- bare non-crystalline Al2O3, surface Al atom (bonded to 4 O; 1.8 Å below the surface's top heavy atom; one of 9 alike): HSE06 ΔSCF on r²SCAN+rVV10 geometries (remark: one small patch, and a learned potential made the glass) Al 2p3/2 binding energy shift relative to the substrate peak 0.05 eV